DFT results

scandium orthoaluminate in R32 ((112̄0) in-plane biaxial strain of -0.75%) was studied in MACE-MPA-0+D3(BJ) (machine-learned potential), where its ΔE vs. the undeformed cell equals 1.270 meV/atom and its ⟨σ_∥⟩ (tension positive) equals -2.710 GPa.
CSi₃O₈ in Fmm2 was studied in SCAN, where its computed direct band gap equals 6.010 eV.
Within WC, LiNiAl₂ in Fm3̄m is found to have a density of states N(E) averaged over approximately E_F ± 0.2 eV of 0.248 states/eV per atom and a mean Fermi speed of 9.333 10⁵ m/s.
WMo3N4 in P-1 was studied in MACE-MPA-0 (machine-learned potential), where its volume equals 9.9 A^3/atom.